First-principles data

When La4RuZn [Cmmm] is calculated with DFT-HSE06, the calculated electronic band gap is 0.0 eV. We ran GLLB-SC on strontium aluminum niobate [Fm-3m] and found that its calculated electronic band gap is 5.5 eV.